First-principles data

Calculations on IrRh2Co2Pt3 [Fmmm] with PBEsol+DMFT yield a calculated band gap of 0.00 eV. With LDA+U, we obtain for orthorhombic GeNdSi [Cmcm] a calculated band gap of 0.00 eV. Calculations on cubic Co₄IrTa [F4̄3m] (biaxial ε_∥ = -0.75%, (001) plane) with HSE yield a calculated band gap of 0.00 eV. With GGA-PBEsol, we obtain for orthorhombic Ag₇In [Pmmm] a calculated band gap of 0.00 eV. Calculations on Cu2GeSSe2 [Cmc21] with GGA-PBEsol (remark: doubtful: the gap is so narrow that the bands may be crossed or inverted) yield a calculated band gap of 0.11 eV. With N12-SX, we obtain for cubic GaMnRh₂ [Fm3̄m] a calculated band gap of 0.00 eV. Calculations on rhombohedral Cd₆S₅Se [R3m] (under 1 GPa) with HSE yield a calculated band gap of 1.78 eV. Calculations on cubic AuNi₄Ti [F4̄3m] (under 7.5 GPa) with LDA yield a calculated band gap of 0.00 eV. Calculations on tetragonal GeHfY [P4/nmm] with r²SCAN+SOC yield a calculated band gap of 0.00 eV. With HISS, we obtain for Ba4Fe [Pm-3m] a calculated band gap of 0.00 eV. Calculations on rhombohedral Bi₂O₆SrTi [R3] with SG4 yield a calculated band gap of 2.91 eV. Calculations on anti-K2NiF4-type As₂Ca₄O (biaxial ε_∥ = -0.75%, (100) plane) with DD-r²SCANH yield a calculated band gap of 2.16 eV.